bare Cu(111), reaction SiMe2(NMe2)2 → SiMe2(NMe2)* + NMe2* (SiMe2(NMe2)2 = bis(dimethylamino)dimethylsilane), 0.88 nm² cell
functional: optB88-vdW//r²SCAN+rVV10
remark: not checked against measurements
final-state energy with products adsorbed, relative to reactants at infinite separation: -0.10 eV